DFT results

At the r2SCAN with HSE06 band edges level, As replacing O in α-beryllium oxide (remark: this method missed its lab check on levels) shows a zero phonon line (hole capture at charge -1) of 4.82 eV, a relaxation energy (hole capture at charge -1) of 1.12 eV, a mean phonon energy (hole capture at charge -1) of 111 meV, a lower bound on the Huang Rhys factor (hole capture at charge -1) of 10.2, a classical barrier to nonradiative capture (hole capture at charge -1) of 3.05 eV and an emission width at 300 K (hole capture at charge -1) of 0.84 eV. According to r2SCAN+rVV10, a freestanding ZrO$_2$ membrane with (100) faces and 6 cation layers, derived from the polar oIII polymorph (Pca2_1) (polarization along c, chlorine substituted for oxygen 2:1 on both surfaces, 1 O replaced per surface per 26 Å² cell) (remark: not checked against measurements) has a mean cation Bader charge in cation layer 1 (counted from the surface, mean of both faces) of 2.58 e, a mean cation Bader charge in cation layer 2 (counted from the surface, mean of both faces) of 2.67 e and a mean cation Bader charge in cation layer 3 (counted from the surface, mean of both faces) of 2.68 e.